DFT results

At the r²SCAN level, monoclinic LiMgSc₈Ag₂Zn₄ (space group P2/m) shows a calculated band gap of 0.00 eV. At the r²SCAN level, BaCuSb (space group P63/mmc) shows a volume of 29.2 Å³/atom. At the HSE06 level, neutral P on the Ga site (site 2 of 6) in trigonal Ga₃PAs₂ (space group P3m1) (36-atom supercell) shows a calculated widest gap near the Fermi level of 0.523 eV and a calculated gap between filled and empty levels of 0.523 eV. At the SOGGA level, a neutral La-site vacancy (14-fold site) in orthorhombic La₅SnGe₂ (space group Fmmm) (32-atom supercell) shows a density of states within about 0.4 eV of the Fermi level of 1.081 states/eV per atom. At the r²SCAN level, S substituting for As (next to 3 Sb) in BiSbAs2 (space group R3m) (1 in 14) shows a density of states within about 0.4 eV of the Fermi level of 0.266 states/eV per atom. According to r2SCAN+rVV10, Ca3Ni2Sn4 (space group C2/m) has a density of states within about 0.4 eV of the Fermi level of 0.503 states/eV per atom. According to r²SCAN, a (100)-oriented tetragonal RbK₂OsO₄ surface (space group I-4m2) (film 12.7 angstroms in thickness) has a mean distance to the nearest neighbour of 2.163 Å, a distance between the film's outermost nuclei of 11.57 Å and a shortest distance between two atoms of 1.787 Å. According to r2SCAN+rVV10, a neutral Co-site vacancy in cubic Co₄InSe₈ (space group F-43m) (26-atom cell, μi = μi(pure element)) has a defect formation energy of 2.49 eV.